Computed values

Crystal, Case, Method, Remark, Result
reaction SiN(C(CH3)(NCH(CH3)2))(CH(CH3)2)* → iPr-amd* + Si* on Ni/Si-terminated NiSi(111), "iPr-amd: N,N'-diisopropylacetamidinate", harmonic transition-state theory on rev-vdW-DF2, "this method missed its lab check on barriers; the barrier may be too low, as DFT didn't follow the whole path", "log10 of the forward rate constant in s⁻¹ (200 °C) 4.0; log10 of the forward rate constant in s⁻¹ (300 °C) 5.5; log10 of the forward rate constant in s⁻¹ (400 °C) 6.6; log10 of the backward rate constant in s⁻¹ (300 °C, per site at unit coverages) 3.2"
"loss of one Cl atom from adsorbed BCl3 to the Mo(321) surface, leaving BCl2* and Cl*", -, harmonic transition-state theory on r²SCAN+rVV10//rev-vdW-DF2, the same calculation in rev-vdW-DF2 missed its lab check on barriers; a reactant or product has no intact minimum, log10 of the forward rate constant in s⁻¹ (200 °C) 12.5; log10 of the forward rate constant in s⁻¹ (300 °C) 12.6; log10 of the forward rate constant in s⁻¹ (400 °C) 12.6; log10 of the reaction probability per collision from the gas (300 °C) 0.0
surface decomposition of C2H2* to CHC* + H* on the Si termination of NiSi2(111), -, harmonic transition-state theory on r²SCAN+rVV10//rev-vdW-DF2, the same calculation in rev-vdW-DF2 missed its lab check on barriers, "log10 of the forward rate constant in s⁻¹ (200 °C) -2.5; log10 of the forward rate constant in s⁻¹ (300 °C) 0.4; log10 of the forward rate constant in s⁻¹ (400 °C) 2.4; log10 of the backward rate constant in s⁻¹ (300 °C, per site at unit coverages) 6.6; log10 of the reaction probability per collision from the gas (300 °C) 0.0"
the reaction CF2C(O)O* → CFC(O)O* + F* on Rh(211), -, harmonic transition-state theory on r²SCAN+rVV10//rev-vdW-DF2, the same calculation in rev-vdW-DF2 missed its lab check on barriers; the slab's lower magnetic state isn't used, "log10 of the forward rate constant in s⁻¹ (200 °C) 5.3; log10 of the forward rate constant in s⁻¹ (300 °C) 6.7; log10 of the forward rate constant in s⁻¹ (400 °C) 7.6; log10 of the backward rate constant in s⁻¹ (300 °C, per site at unit coverages) -0.6"
NH2(ads) → NH(ads) + H(ads) on CoAl(110) with mixed Al/Co termination, -, harmonic transition-state theory on rev-vdW-DF2, this method missed its lab check on barriers, "log10 of the forward rate constant in s⁻¹ (200 °C) 9.3; log10 of the forward rate constant in s⁻¹ (300 °C) 10.0; log10 of the forward rate constant in s⁻¹ (400 °C) 10.5; log10 of the backward rate constant in s⁻¹ (300 °C, per site at unit coverages) 3.3"
decomposition of surface-bound Ir(cyclo-C(CHCH3)CHCHCHCH) to adsorbed Ir and adsorbed cyclo-C(CHCH3)CHCHCHCH on iridium (111), -, harmonic transition-state theory on RPBE//rev-vdW-DF2, -, "log10 of the forward rate constant in s⁻¹ (200 °C) -5.0; log10 of the forward rate constant in s⁻¹ (300 °C) -2.0; log10 of the forward rate constant in s⁻¹ (400 °C) 0.2; log10 of the backward rate constant in s⁻¹ (300 °C, per site at unit coverages) 3.0"
OCHNCHC(O)O(a) → CHNCHO(a) + CO2(a) on the copper (111) surface, -, harmonic transition-state theory on rev-vdW-DF2, this method missed its lab check on barriers, "log10 of the forward rate constant in s⁻¹ (200 °C) 4.5; log10 of the forward rate constant in s⁻¹ (300 °C) 6.2; log10 of the forward rate constant in s⁻¹ (400 °C) 7.5; log10 of the backward rate constant in s⁻¹ (300 °C, per site at unit coverages) 7.2"
the reaction H2* → 2 H* on Ru(10-15) precovered with 2.4 (EtCp) per nm², 1.69 nm² cell, harmonic transition-state theory on RPBE//rev-vdW-DF2, it may split as it lands, log10 of the forward rate constant in s⁻¹ (200 °C) 10.9; log10 of the forward rate constant in s⁻¹ (300 °C) 11.3; log10 of the forward rate constant in s⁻¹ (400 °C) 11.6
reaction C2* → 2 C* on Si-terminated C54-TiSi2(111), -, harmonic transition-state theory on r²SCAN+rVV10//rev-vdW-DF2, the same calculation in rev-vdW-DF2 missed its lab check on barriers, log10 of the forward rate constant in s⁻¹ (200 °C) 2.0; log10 of the forward rate constant in s⁻¹ (300 °C) 3.9; log10 of the forward rate constant in s⁻¹ (400 °C) 5.3
the reaction TiI* → Ti* + I* on Al-terminated γ-TiAl(110), -, harmonic transition-state theory on RPBE//rev-vdW-DF2, may include the slab's own magnetism, "log10 of the forward rate constant in s⁻¹ (200 °C) 3.1; log10 of the forward rate constant in s⁻¹ (300 °C) 4.7; log10 of the forward rate constant in s⁻¹ (400 °C) 5.8; log10 of the backward rate constant in s⁻¹ (300 °C, per site at unit coverages) 12.3"
surface reaction Ti(CH3CH(CH3)O)4(ads) → Ti(CH3CH(CH3)O)3(ads) + CH3CH(CH3)O(ads) on Al3Ti(110) with Al termination, -, harmonic transition-state theory on r²SCAN+rVV10//rev-vdW-DF2, the same calculation in rev-vdW-DF2 missed its lab check on barriers, "log10 of the forward rate constant in s⁻¹ (200 °C) 4.6; log10 of the forward rate constant in s⁻¹ (300 °C) 6.2; log10 of the forward rate constant in s⁻¹ (400 °C) 7.3; log10 of the backward rate constant in s⁻¹ (300 °C, per site at unit coverages) 5.1; log10 of the reaction probability per collision from the gas (300 °C) 0.0"
reaction H2* → 2 H* on Mo/Si-terminated tetragonal MoSi2(110), -, harmonic transition-state theory on RPBE//rev-vdW-DF2, -, "log10 of the forward rate constant in s⁻¹ (200 °C) 10.5; log10 of the forward rate constant in s⁻¹ (300 °C) 10.9; log10 of the forward rate constant in s⁻¹ (400 °C) 11.2; log10 of the backward rate constant in s⁻¹ (300 °C, per site at unit coverages) 11.6; log10 of the reaction probability per collision from the gas (300 °C) -0.8"
surface decomposition of CH3C(CH2)N* to CH2C(CH2)N* + H* on the Si termination of TaSi2(10-12), -, harmonic transition-state theory on optB88-vdW//rev-vdW-DF2, the same calculation in rev-vdW-DF2 missed its lab check on barriers; the surface itself rearranges, "log10 of the forward rate constant in s⁻¹ (200 °C) 0.0; log10 of the forward rate constant in s⁻¹ (300 °C) 2.2; log10 of the forward rate constant in s⁻¹ (400 °C) 3.7; log10 of the backward rate constant in s⁻¹ (300 °C, per site at unit coverages) 4.7"
CH3N(C)CH2CCH2* + O* → CH3N(C)CH2CCH* + OH* on Ni(111), -, harmonic transition-state theory on rev-vdW-DF2, this method missed its lab check on barriers, "log10 of the forward rate constant in s⁻¹ (200 °C, per site at unit coverages) 4.7; log10 of the forward rate constant in s⁻¹ (300 °C, per site at unit coverages) 6.2; log10 of the forward rate constant in s⁻¹ (400 °C, per site at unit coverages) 7.3; log10 of the backward rate constant in s⁻¹ (300 °C, per site at unit coverages) 1.3"
SiF3CH3(a) → CH3(a) + SiF3(a) on the tungsten (110) surface, -, harmonic transition-state theory on r²SCAN+rVV10//rev-vdW-DF2, the same calculation in rev-vdW-DF2 missed its lab check on barriers; DFT didn't follow the whole path, "log10 of the forward rate constant in s⁻¹ (200 °C) 7.2; log10 of the forward rate constant in s⁻¹ (300 °C) 7.8; log10 of the forward rate constant in s⁻¹ (400 °C) 8.2; log10 of the backward rate constant in s⁻¹ (300 °C, per site at unit coverages) -3.2; log10 of the reaction probability per collision from the gas (300 °C) -4.1"
forward step Al(N(CH3)3)* → Al* + N(CH3)3* on the mixed Al/Ni-terminated NiAl(110) surface, -, harmonic transition-state theory on r²SCAN+rVV10//rev-vdW-DF2, the same calculation in rev-vdW-DF2 missed its lab check on barriers, "log10 of the forward rate constant in s⁻¹ (200 °C) 0.7; log10 of the forward rate constant in s⁻¹ (300 °C) 3.0; log10 of the forward rate constant in s⁻¹ (400 °C) 4.6; log10 of the backward rate constant in s⁻¹ (300 °C, per site at unit coverages) 8.3"